{"compound": "gaseous HfCl4(AsH3)⁺", "system": "doublet, cation of: (arsine)tetrachlorohafnium", "method": "ωB97X-D3(BJ)", "max. bond angle Cl-Hf-Cl [°]": 114}